ZnCrO4 (Cmcm), (011) surface, no spin
functional: r2SCAN+rVV10
surface energy per unit area: 0.60 J m-2

Li5PSe4Cl2 (Cm), (010) surface
functional: r2SCAN+rVV10
surface energy per unit area: 0.35 J m-2

MoSi2-type CuHf2, (101)-oriented surface
functional: r²SCAN
surface energy per unit area: 2.22 J m-2

HgAg2GeSe2S2 (C2), (100)-oriented surface
functional: r²SCAN
surface energy per unit area: 0.25 J m-2